Computed values

Formula  Symmetry  Theory  Remark  Highest optical phonon frequency at Γ [cm⁻¹]
Ti5In2Sb  I4/mmm  PBEsol  without LO-TO splitting  262
Pd3NiSb8  R-3  PBEsol  without LO-TO splitting  218
Au3Ag2Zn2  C2/m  PBEsol  without LO-TO splitting  168
Rb2NaAs  P63/mmc  MACE-MPA-0 (machine-learned potential)  without LO-TO splitting  132
LaZnAsN  R3m, rhombohedral  PET-OMat-S (machine-learned potential)  without LO-TO splitting  514
ordered Ga0.8Al0.2As  Cm, monoclinic  MACE-MPA-0 (machine-learned potential)  without LO-TO splitting  332
FePd2Au  P4/mmm  PBEsol  without LO-TO splitting  258
LaCu2GaSn  P4/nmm  PBEsol  without LO-TO splitting  217
Ca5Zn4Ge  P4/mmm, tetragonal  PBEsol  without LO-TO splitting  187
RhZn2Ga  P63/mmc  PBEsol  without LO-TO splitting  265
Ba2Sr4Bi3O2  I4/mmm  MACE-MPA-0 (machine-learned potential)  without LO-TO splitting  301
CsReCl6  R-3, rhombohedral  PBEsol  without LO-TO splitting  373
Cu3BiSe4  Pmn2_1, orthorhombic  PBEsol  without LO-TO splitting  224
Ni6Zn8Ga  R-3  PBEsol  without LO-TO splitting  285
GaAl2AsSb2  I-4m2  PBEsol  without LO-TO splitting  344
Cd3Zn2S2Se3  R3m  PET-MAD-S 1.6 (machine-learned potential)  without LO-TO splitting  323